Simulation summary

* amorphous-phase InGaZnO4, Zn atom (with a share of the trapped electrons; neighbours O at 1.87 and 2.07 Å; H at 2.20 Å; nearest metal Ga at 2.32 Å; 1.87 Å from the defect) at an O vacancy holding one H (charge -1; as H on metal; the missing O was bonded to 1 Ga and 2 Zn; nearest metals Zn at 1.9 Å, Ga at 2.0 Å, Zn at 2.1 Å, Ga at 2.6 Å and Zn at 2.9 Å): r²SCAN (remark: not checked against measurements; a learned potential made the glass; metals trap two of the electrons, and in HSE06 such forms are almost never as stable as charge +1; includes a lasting rearrangement of the glass; without the cell's charged background, about 0.2 eV higher per unit of positive charge; with the core hole its sign may differ) initial-state ΔBE(Zn 1s) vs. the Zn mean in the defect-free film 1.21 eV, initial-state Zn 1s core-level binding energy shift relative to the same atom in the defect-free structure 0.40 eV